DFT results

Q: What does GGA-PBEsol give for SrRu2Si2 (I4/mmm)?
A: The basal-plane ρλ is 21.57 10⁻¹⁶ Ω m², the c-axis resistivity–mean free path product is 27.08 10⁻¹⁶ Ω m², the VRH Poisson's ratio is 0.204, the polycrystalline longitudinal sound velocity is 5.333 km s⁻¹, the v_t (polycrystal) is 3.253 km s⁻¹ and the Debye temperature (elastic) is 410.2 K.

Q: What does r²SCAN give for VIr2Zn (P4/mmm)?
A: The basal-plane ρλ is 6.574 10⁻¹⁶ Ω m² and the c-axis resistivity–mean free path product is 6.965 10⁻¹⁶ Ω m².

Q: What does GGA-PBEsol give for TaIrGe (P-6m2) (on the lattice of HfIrGe)?
A: The basal-plane ρλ is 29.85 10⁻¹⁶ Ω m² and the c-axis resistivity–mean free path product is 27.96 10⁻¹⁶ Ω m².

Task: estimate the r²SCAN result for Ba2SrZn (P4mm).
Answer: basal-plane ρλ 21.93 10⁻¹⁶ Ω m² and c-axis resistivity–mean free path product 18.45 10⁻¹⁶ Ω m²

Q: What does r2SCAN+D3(BJ) give for Hf2SnN (R3m)?
A: The basal-plane ρλ is 10.16 10⁻¹⁶ Ω m² and the c-axis resistivity–mean free path product is 33.64 10⁻¹⁶ Ω m².

Task: estimate the GGA-PBEsol result for Nb2W (I4/mmm).
Answer: basal-plane ρλ 5.417 10⁻¹⁶ Ω m² and c-axis resistivity–mean free path product 6.865 10⁻¹⁶ Ω m²

Q: What does GGA-PBEsol give for InGa2 (I4/mmm) (on the lattice of InSn2) (remark: doubtful: it relaxed to a cell whose proportions differ from the given one's by over 8%)?
A: The basal-plane ρλ is 7.653 10⁻¹⁶ Ω m² and the c-axis resistivity–mean free path product is 11.18 10⁻¹⁶ Ω m².

Task: estimate the SG4 result for ZrCoSi2 (R-3m).
Answer: basal-plane ρλ 9.299 10⁻¹⁶ Ω m² and c-axis resistivity–mean free path product 17.21 10⁻¹⁶ Ω m²

Q: What does GGA-PBEsol give for NiCo2Sn2 (P3m1)?
A: The basal-plane ρλ is 9.735 10⁻¹⁶ Ω m², the c-axis resistivity–mean free path product is 21.30 10⁻¹⁶ Ω m², the VRH Poisson's ratio is 0.314, the polycrystalline longitudinal sound velocity is 5.191 km s⁻¹, the v_t (polycrystal) is 2.704 km s⁻¹ and the Debye temperature (elastic) is 365.7 K.

Task: estimate the GGA-PBEsol result for Y2Pt3Si (R-3m).
Answer: basal-plane ρλ 23.94 10⁻¹⁶ Ω m², c-axis resistivity–mean free path product 9.317 10⁻¹⁶ Ω m², VRH Poisson's ratio 0.293, polycrystalline longitudinal sound velocity 4.731 km s⁻¹, v_t (polycrystal) 2.560 km s⁻¹ and Debye temperature (elastic) 326.9 K

Task: estimate the BLYP result for Pd (+0.8% uniaxial strain along [111]).
Answer: basal-plane ρλ 4.760 10⁻¹⁶ Ω m², c-axis resistivity–mean free path product 5.199 10⁻¹⁶ Ω m², E_strained − E_unstrained 0.407 meV per atom and axial stress under uniaxial loading (tensile positive) 0.950 GPa

Q: What does r²SCAN give for CaAuSi (P-6m2) (on the lattice of SrAuSi)?
A: The basal-plane ρλ is 12.31 10⁻¹⁶ Ω m² and the c-axis resistivity–mean free path product is 27.80 10⁻¹⁶ Ω m².

Q: What does GGA-PBEsol give for Ru2Si (I4/mmm) (on the lattice of Pt2Si)?
A: The basal-plane ρλ is 4.762 10⁻¹⁶ Ω m² and the c-axis resistivity–mean free path product is 5.988 10⁻¹⁶ Ω m².

Task: estimate the GGA-PBEsol result for BaLaAu2As2 (P-3m1).
Answer: basal-plane ρλ 19.91 10⁻¹⁶ Ω m², VRH Poisson's ratio 0.292, polycrystalline longitudinal sound velocity 3.629 km s⁻¹, v_t (polycrystal) 1.966 km s⁻¹ and Debye temperature (elastic) 223.7 K

Task: estimate the r²SCAN result for Mo2PtNi (I4/mmm).
Answer: basal-plane ρλ 8.155 10⁻¹⁶ Ω m² and c-axis resistivity–mean free path product 9.116 10⁻¹⁶ Ω m²

Q: What does r²SCAN give for ScCdGa (P-6m2) (on the lattice of ScAgGa)?
A: The basal-plane ρλ is 13.65 10⁻¹⁶ Ω m² and the c-axis resistivity–mean free path product is 9.568 10⁻¹⁶ Ω m².

Task: estimate the r²SCAN result for SrPtAl2 (R-3m).
Answer: basal-plane ρλ 11.30 10⁻¹⁶ Ω m² and c-axis resistivity–mean free path product 29.52 10⁻¹⁶ Ω m²

Task: estimate the r²SCAN result for Sc2Al (I4/mmm).
Answer: basal-plane ρλ 13.02 10⁻¹⁶ Ω m² and c-axis resistivity–mean free path product 16.14 10⁻¹⁶ Ω m²

Task: estimate the GGA-PBEsol result for Y2Sc2O (P4/mmm).
Answer: basal-plane ρλ 13.27 10⁻¹⁶ Ω m², c-axis resistivity–mean free path product 11.19 10⁻¹⁶ Ω m², VRH Poisson's ratio 0.240, polycrystalline longitudinal sound velocity 5.491 km s⁻¹, v_t (polycrystal) 3.211 km s⁻¹ and Debye temperature (elastic) 385.2 K

Q: What does GGA-PBEsol give for LaMgGa2Al (I-4m2)?
A: The basal-plane ρλ is 19.63 10⁻¹⁶ Ω m², the c-axis resistivity–mean free path product is 10.77 10⁻¹⁶ Ω m², the VRH Poisson's ratio is 0.238, the polycrystalline longitudinal sound velocity is 4.935 km s⁻¹, the v_t (polycrystal) is 2.893 km s⁻¹ and the Debye temperature (elastic) is 346.6 K.

Task: estimate the r²SCAN result for AlSnS2 (R-3m).
Answer: basal-plane ρλ 19.86 10⁻¹⁶ Ω m² and c-axis resistivity–mean free path product 53.90 10⁻¹⁶ Ω m²

Task: estimate the GGA-PBEsol result for AuO (P42/mmc).
Answer: basal-plane ρλ 18.63 10⁻¹⁶ Ω m² and c-axis resistivity–mean free path product 16.11 10⁻¹⁶ Ω m²

Task: estimate the BEEF-vdW result for LiCuH (P4/mmm).
Answer: basal-plane ρλ 8.671 10⁻¹⁶ Ω m² and c-axis resistivity–mean free path product 10.78 10⁻¹⁶ Ω m²

Task: estimate the GGA-PBEsol result for TiZrIn (P63/mmc).
Answer: basal-plane ρλ 18.13 10⁻¹⁶ Ω m², c-axis resistivity–mean free path product 6.918 10⁻¹⁶ Ω m², VRH Poisson's ratio 0.295, polycrystalline longitudinal sound velocity 5.037 km s⁻¹, v_t (polycrystal) 2.716 km s⁻¹ and Debye temperature (elastic) 334.3 K